Simulation summary

## monoclinic TaNaOCl4 (space group C2)
r2SCAN+rVV10 results
ρ: 3.86 g/cc
E_compound − E_competing phases: 14 meV atom⁻¹
energy of cohesion: 4.60 eV/atom

## LiNi5Zn2GeAs (space group R3m)
r2SCAN+rVV10 results
magnetic moment: 0.00 μB per atom

## rhombohedral Co3Ni5O16 (space group R-3m)
r2SCAN meta-GGA results
ΔEf: -0.91 eV/atom

## triclinic V2K3AsO8 (space group P1)
G₀W₀@r2SCAN results
minimum direct band gap Eg (G0W0 on r2SCAN): 5.15 eV
energy of the minimum direct gap above Eg in r²SCAN-based G₀W₀: 0.11 eV

## rhombohedral Zn4Ba4Ge19 (space group R3c), P substituting for Ge
a hydrogen-like model (on r2SCAN's band mass) results
remark: a hydrogen-like estimate
ionisation energy ΔED of the phosphorus donor: 0.01 eV
deepest defect energy level (above the VBM or below the CBM, whichever is closer): 0.01 eV

## monoclinic RuOF2 (space group Cc)
HSE06 hybrid DFT results
theoretical min. direct gap: 1.95 eV

## tetragonal AlGaCu2Te4 (space group I-4)
HSE06 with spin-orbit coupling results
difference between the direct and fundamental band gaps (HSE06+SOC): 0.11 eV
SOC-induced band gap narrowing (HSE06): 0.23 eV

## monoclinic La2CuSe4O12(100) (space group P21/c)
r2SCAN+U+rVV10 results
E_surf: 0.61 J m⁻²

## rhombohedral YOF (space group R-3m)
DD-RSH-CAM with spin-orbit coupling results
theoretical energy by which the lowest direct gap exceeds the band gap with the DD-RSH-CAM functional: 0.00 eV

## trigonal GeSi5C6 (space group P31m)
r2SCAN+rVV10 results
ΔEf: -0.21 eV/atom

## BeTe (space group F-43m)
DD-RSH-CAM with spin-orbit coupling results
theoretical energy by which the lowest direct gap exceeds the band gap with the DD-RSH-CAM functional: 1.77 eV

## orthorhombic Ga4ZnCu11 (space group Cmm2)
r2SCAN meta-GGA results
ΔEf: -0.10 eV/atom

## cubic WZn3O6 (space group Pa-3)
r2SCAN meta-GGA results
shear modulus μ: 47 GPa
Young's modulus: 125 GPa

## monoclinic CrAl16Pb7Se16S16 (space group P2)
HSEsol results
ΔEf: -0.98 eV/atom

## orthorhombic NiFeP6 (space group Pna21)
r2SCAN meta-GGA results
theoretical bandgap energy: 0.11 eV

## monoclinic V3La2Sr6LiO16 (space group Cm)
r2SCAN+U results
bulk modulus K: 123 GPa

## HoScB4 (space group P6/mmm)
r2SCAN meta-GGA results
remark: 4f moments left out
magnetic moment: 0.00 μB per atom

## CsHf2Te3Se (space group P21/m), (001) surface
r2SCAN+rVV10 results
E_surf: 0.23 J m⁻²

## rhombohedral TaHfB4 (space group R3m)
r2SCAN meta-GGA results
magnetic moment: 0.00 μB per atom

## orthorhombic BeGeN2 (space group Pbam)
r2SCAN meta-GGA results
atomic volume: 9.3 Å^3/atom

## rhombohedral Sc2AsS (space group R-3m)
r2SCAN meta-GGA results
bulk modulus K: 96 GPa

## triclinic V3CeCa3KO13 (space group P-1)
r2SCAN+U results
ΔEf: -2.99 eV/atom

## orthorhombic SrBaGeSi3 (space group Pnma)
r2SCAN meta-GGA results
atomic volume: 27.8 Å^3/atom

## Mn5Co3B32 (space group P2/m)
r2SCAN meta-GGA results
shear modulus μ: 220 GPa
Young's modulus: 521 GPa